Computed values

polar o-phase (Pca21) ZrO2 (101) film with 8 layers of metal ions and vacuum on both sides, c-axis polarization, 3 NH3 added to each side of the slab, in-plane cell area 37 Å²
functional: r2SCAN+rVV10
remark: not checked against measurements; it may have no barrier to the lower form; only metastable
relaxation of the metal-layer spacing d_7,8 compared with the bulk crystal (first layer on the positive side of the polarization): -4.6 %

ordered Hf0.5Zr0.5O2 (space group Pc, no. 7), Zr monovacancy (V_Zr), total magnetic moment 1 μB for q = -1 and 0 μB for q = -2
functional: r2SCAN
remark: this method missed its lab check
(1-/2-) charge transition level above the VBM: 1.07 eV
(1-/2-) charge transition level below the CBM: 3.40 eV

single Al atom on freestanding pristine monolayer 1H-MoSe2
functional: r2SCAN+rVV10
remark: this method missed its lab check
adsorption energy at the most stable site, relative to the isolated atom (positive = bound): 1.36 eV
relative energy of the permeation transition state (reference: isolated atom): 0.62 eV
formation energy at the most stable site, referenced to bulk Al: 2.37 eV
ΔETS for passing through the sheet (ref. bulk Al): 4.35 eV

gas-phase reaction Hf(vinyl)Cl3 → HfCl3 + vinyl
functional: PBE0-D3(BJ)
reactant Hf-C distance to the leaving group: 2.157 Å
total Wiberg-Mayer bond index to the leaving ligand: 0.90
relaxed stretching force constant of the bond being broken: 232 N/m
sum of Bader atomic charges over the leaving ligand in the reactant: -0.50 e
De to unrelaxed fragments: 399 kJ/mol

amorphous In-Zn oxide (In:Zn = 5:1), O atom (of a hydroxyl; neighbours In at 2.10 Å (which has 5 O), In at 2.23 Å (5 O), In at 2.30 Å (5 O); H at 0.974 Å; 0.97 Å from the defect) at interstitial H (charge -1; as a hydroxyl; nearest metals In at 2.4 Å, In at 2.7 Å, In at 2.7 Å, In at 2.7 Å and In at 2.8 Å)
functional: LAK on r2SCAN geometries
remark: such values missed their lab check; a learned potential made the glass; it may ionize in a larger cell; metals trap two of the electrons, and in HSE06 such forms are almost never as stable as charge +1
¹⁷O NMR quadrupolar coupling parameter C_Q: -6.59 MHz
electric-field-gradient (EFG) asymmetry η: 0.51

ZrCo2Si2 (space group I4/mmm, no. 139), r2SCAN-relaxed structure
functional: PBEsol + Boltzmann transport with a constant mean free path
remark: not checked against measurements
relative resistivity change in a transverse magnetic field (orbital effect, averaged over three axes, B times mean free path of 100 T nm): 0.88 %
relative resistivity change in a transverse magnetic field (orbital effect, averaged over three axes, B times mean free path of 1000 T nm): 29 %
orbital Δρ∥/ρ0 averaged over three axes at Bℓ = 100 T·nm: 0.35 %
orbital Δρ∥/ρ0 averaged over three axes at Bℓ = 1000 T·nm: 8.7 %

Mo(110) with a 0.5 ML p(2×1) O overlayer in threefold hollow sites, reaction MeOH → OMe* + H* (dissociative adsorption), surface cell area 1.12 nm²
functional: r2SCAN+rVV10
R(H-O) in the transition-state geometry, bond broken: 1.23 Å
lower bound on the imaginary mode frequency at the first-order saddle point: 822 cm-1

amorphous In-Zn oxide (In:Zn = 1:1), In atom (neighbours O at 1.99, 2.02, 2.09 and 2.16 Å; nearest metal In at 3.04 Å; 2.07 Å from the defect) at an O vacancy (charge +2; the missing O was bonded to 4 In; nearest metals In at 2.1 Å, In at 2.3 Å, In at 2.3 Å, In at 2.6 Å and Zn at 3.0 Å)
functional: r2SCAN
remark: not checked against measurements; a learned potential made the glass; without the cell's charged background, about 0.2 eV higher per unit of positive charge; with the core hole its sign may differ
In 1s XPS binding energy shift (initial-state approximation) referenced to the mean of all In sites in the defect-free film: 0.26 eV
initial-state ΔBE(In 1s) vs. the same atom without the defect: 0.51 eV

amorphous In-Ga-Zn oxide (In:Ga:Zn = 1:3:6), O atom (bonded to 1 Ga and 2 Zn; 3.04 Å from the defect) at interstitial H (charge +1; as a hydroxyl; nearest metals Zn at 2.5 Å, Zn at 2.5 Å, In at 2.7 Å, Ga at 2.9 Å and Zn at 3.0 Å)
functional: r2SCAN
remark: such values missed their lab check; a learned potential made the glass; the structure isn't a minimum in HSE06
¹⁷O NMR quadrupolar coupling parameter C_Q: 4.14 MHz
electric-field-gradient (EFG) asymmetry η: 0.02

single Ir adatom on clean InAs(110)
functional: rev-vdW-DF2
remark: the same calculation in r2SCAN+rVV10 missed its lab check on barriers; the adatom is metastable, as it's lower once it enters or rearranges the surface; it may sink or react before it hops; it lies within the top layers, so is no ordinary adatom
surface migration energy by the hopping mechanism, second easiest direction: 2.010 eV

α-quartz SiO2 (space group P3221), Al on Si's site next to Al on Si's site, charge -1, spin 1/2, about C1 symmetry
functional: DD-PBE0 on HSE06 geometries
total aluminum spin population: -0.01 electrons
total oxygen spin population: 1.01 electrons
total silicon spin population: 0.00 electrons

decomposition CHOH* → HCO* + H* over Al-terminated γ-TiAl(110)
functional: rev-vdW-DF2
remark: this method missed its lab check
forward barrier Ea,fwd, referenced to the adsorbed reactant: 0.38 eV

NbSi2 (space group P6_222, no. 180), interstitial H (H_i)
functional: PBEsol
remark: not checked against measurements
defect formation energy relative to the lowest-energy H site at the Nb-rich limit where a native defect becomes spontaneous: 0.00 eV
defect formation energy relative to the lowest-energy H site at the Si-rich limit where a native defect becomes spontaneous: 0.12 eV
formation energy relative to the most stable H site, at the midpoint of the chemical potential range: 0.00 eV

polar Pca2₁ ZrO2 containing Be on 3.12% of cation sites together with compensating O-site vacancies on 1.56% of O sites, zero stress, single Zr31BeO63 SQS, single domain, axis 1 ∥ long axis, axis 3 ∥ P (fluorite reference)
functional: r2SCAN
remark: not checked against measurements
d33,f (clamped film, along c): -6.45 pm/V

Ca/Si co-substituted AlN in the layered hexagonal phase, kept flat, with cation-site fractions of 8.33% and 8.33%, respectively, on a wurtzite-phase (0001) template at +3% epitaxial strain, single quasirandom Al40Ca4Si4N48 supercell
functional: r2SCAN+rVV10
remark: not checked against measurements
lattice parameter a: 3.235 Å
unit-cell edge c: 4.311 Å

a-InGaZnO4 model prepared by cooling at 3 K/ps, In atom (bonded to 5 O at 2.08 to 2.39 Å), sample 3, generated by quenching, no defect introduced
functional: r2SCAN
remark: such values missed their lab check, which had only other elements; a learned potential made the glass
quadrupole coupling constant C_Q of ¹¹⁵In: 177 MHz
electric-field-gradient (EFG) asymmetry η: 0.81

BaHg2Tl2 (space group P4_2/mnm, no. 136), r2SCAN-relaxed structure
functional: r2SCAN + spin-orbit coupling + Boltzmann transport with a constant mean free path
remark: the same calculation in r2SCAN missed its lab check; the mean Hall coefficient's sign depends on the scattering that is assumed
ordinary Hall coefficient R0 at 295 K in a weak field parallel to a (negative for electron-like carriers): -7.07 ×10⁻¹⁰ m³/C
low-field ordinary Hall coeff. (295 K, B ∥ c, n-type negative): 11.7 ×10⁻¹⁰ m³/C
ordinary Hall coefficient R0 in the weak-field limit at 295 K, averaged over directions (negative for electron-like carriers): -0.810 ×10⁻¹⁰ m³/C

a single Cu adatom on Ru(0001) under 1.5% of biaxial tension
functional: transition-state theory on RPBE with r2SCAN+rVV10's prefactor
remark: not checked against measurements; only a scale, as the barrier is under 3 kT
k_hop per path along the easiest direction (T = 250 °C): 2e+11 s⁻¹
k_hop per path along the easiest direction (T = 400 °C): 3.4e+11 s⁻¹

MoSi2 (space group I4/mmm, no. 139), unsupported (110) film with a thickness of 1.36 nm, made, conduction along [1-1-1] at 300 K, 6 atomic planes thick
functional: RPBE on rescaled r2SCAN geometries
remark: not checked against measurements
ballistic conductance per width G/W at -0.2 eV relative to the Fermi level: 5.97 G₀/nm
ballistic conductance per width G/W at -0.1 eV relative to the Fermi level: 5.13 G₀/nm
ballistic conductance per width G/W at +0.1 eV relative to the Fermi level: 6.10 G₀/nm
ballistic conductance per width G/W at +0.2 eV relative to the Fermi level: 6.27 G₀/nm

a Si dangling bond (backed by three N) near the interface of Si3N4 on the polar faces of Al0.25Ga0.75N, 5.1 Å into the amorphous Si3N4 from interface 2, the N face, (000-1), of Al0.25Ga0.75N against Si3N4, total charge 0, reaction: Si• + HF → Si-F + H
functional: HISS
remark: one path at one site in one model; the start was held apart, and is no minimum; a higher saddle may be missing; more than one step, with one saddle converged; the path dips below its start; not checked against measurements
Ea (forward): 0.38 eV

the aqueous cleavage of the Si-O bond of SiF3-OPO(OH)2 (a cluster model of phosphosilicate glass) by water (helped by H3PO4), 3 further explicit waters, etchant at 1 mol/L, associative path
functional: ωB97M-V/SMD//B3LYP-D4
remark: this method missed its lab check; the change with temperature is unreliable
free energy of activation ΔG_act (80 °C, max. rise from reactants or any prior minimum): 25.0 kJ/mol
log₁₀(k_TST/s⁻¹) per bond (80 °C, [etchant] = 1 M): 9.2
free energy of activation ΔG_act (160 °C, max. rise from reactants or any prior minimum): 35.5 kJ/mol
log₁₀(k_TST/s⁻¹) per bond (160 °C, [etchant] = 1 M): 8.7

gas-phase reaction Ca(OEt)2 → CaH(OEt) + MeCHO
functional: r2SCAN-D4//PBE0-D3(BJ)
remark: not checked against measurements
reaction enthalpy change, ΔH_rxn (298 K): 230.8 kJ/mol

a-InGaZnO (In:Ga:Zn = 1:3:2), O atom (bonded to 2 In and 1 Ga; 1.90 Å from the defect) at an O vacancy (charge +2; the missing O was bonded to 2 In, 1 Ga and 1 Zn; nearest metals Ga at 2.1 Å, In at 2.3 Å, Zn at 2.5 Å, In at 2.7 Å and Ga at 3.6 Å)
functional: HSE06 on r2SCAN geometries
remark: such values missed their lab check; a learned potential made the glass; includes a lasting rearrangement of the glass
¹⁷O NMR quadrupolar coupling parameter C_Q: 5.16 MHz

CuAl2 (space group I4/mcm, no. 140), I bound to the Al vacancy, I with 4 Cu and 11 Al neighbors, including Al vacancy formation, chemical potentials from gaseous I2 for I and the pure element for Al
functional: RPBE on rescaled r2SCAN geometries
remark: not checked against measurements
energy of solution ΔE_sol (ZPE not included): 2.51 eV
energy of dissolution (r2SCAN ZPVE included): 2.52 eV